Calculated properties

HSE predicts that H in an interstitial position in CuP$_{2}$Se [Pbca, no. 61] has a charge-state transition level (+/−) referenced to the VBM of 0.68 eV and a charge-state transition level (+/−) under the CBM of 0.78 eV. HSE predicts that a vanadium-on-Mg substitution in Ca$_{4}$MgN$_{6}$Si$_{2}$ [Fddd, no. 70] has a charge-state transition level (2+/+) referenced to the VBM of 0.73 eV, a charge-state transition level (2+/+) under the CBM of 2.92 eV, a charge-state transition level (+/0) referenced to the VBM of 1.76 eV, a charge-state transition level (+/0) under the CBM of 1.88 eV, a charge-state transition level (0/−) referenced to the VBM of 2.99 eV and a charge-state transition level (0/−) under the CBM of 0.65 eV. HSE predicts that a Bi vacancy in Bi$_{10}$O$_{24}$Se$_{3}$ [C2, no. 5] (site 4c at 0.24 0.5 0.82) has a charge-state transition level (+/3−) referenced to the VBM of 1.66 eV and a charge-state transition level (+/3−) under the CBM of 2.25 eV. r²SCAN with HSE06 band edges gives an O vacancy in Ga$_{2}$O$_{4}$Sr [P2$_{1}$/c, no. 14] (site 4e at 0.23 0.75 0.29) (remark: further charges may be stable) a charge-state transition level (2+/0) referenced to the VBM of 2.71 eV and a charge-state transition level (2+/0) under the CBM of 2.22 eV.